DFT-r2SCAN predicts that Mg3Hf2Nb2S8 (Cm) has a modulus of rigidity of 70 GPa and an E of 170 GPa.
In the lab, TeO2 (α, P41212) shows an optical gap of 3.75 eV. DFT-r2SCAN predicts that γ-tellurium dioxide has a computed band gap E<sub>g</sub> of 3.48 eV.
DFT-PBE predicts that rhombohedral Fe<sub>2</sub>MnNiO<sub>6</sub> (R3) has a formation enthalpy of -1.27 eV per atom.
r2SCAN+rVV10 predicts that monoclinic EuSrH<sub>4</sub> (P2<sub>1</sub>/m) has a theoretical density of 4.86 g cm⁻³, an energy relative to competing phases of 6 meV per atom and an E<sub>coh</sub> per atom of 2.97 eV per atom.
HSEsol predicts that trigonal MgCu<sub>2</sub>S<sub>2</sub> (P-3m1) has a computed band gap E<sub>g</sub> of 2.13 eV.
r2SCAN+U gives rhombohedral Mn<sub>2</sub>La<sub>2</sub>Sr<sub>5</sub>O<sub>10</sub> (R-3m) a mean atomic volume of 16.3 Å3/atom.
DFT-r2SCAN gives zinc-blende calcium selenide a net magnetization of 0.00 μB/atom.
DFT-PBE predicts that orthorhombic lanthanum oxyselenide (La<sub>2</sub>O<sub>2</sub>Se) (Pnma) has a theoretical density of 6.30 g cm⁻³, an energy relative to competing phases of 58 meV per atom and an E<sub>coh</sub> per atom of 6.50 eV per atom.
DFT-PBE gives tetragonal Na<sub>2</sub>OHI (I4/mmm) a formation enthalpy of -1.28 eV per atom.
r2SCAN+U gives orthorhombic zinc chromate (ZnCrO<sub>4</sub>) (Cmcm) a mean atomic volume of 11.9 Å3/atom.
r2SCANh gives tetragonal SrRa<sub>2</sub>TeF<sub>4</sub> (P4/mmm) a mean atomic volume of 24.0 Å3/atom.
r2SCAN+D4 gives monoclinic ordered PI<sub>0.5</sub>Cl<sub>3.5</sub> (P2<sub>1</sub>) a net magnetization of 0.00 μB/atom.
r2SCAN+U gives layered lithium cobalt oxide (treated as non-magnetic) a computed band gap E<sub>g</sub> of 2.86 eV.
r2SCAN+U predicts that Ba2NiThO6 (Fm-3m) has a mean atomic volume of 14.4 Å3/atom.
r2SCAN+rVV10 predicts that hexagonal CrNiLa<sub>2</sub>O<sub>6</sub> (P6<sub>3</sub>/mmc) has a theoretical density of 6.63 g cm⁻³, an E<sub>coh</sub> per atom of 5.89 eV per atom and a density of states at the Fermi energy of 0.157 per eV per atom.
DFT-r2SCAN gives NiCuZn3Sb3 (P3m1) a formation enthalpy of -0.11 eV per atom.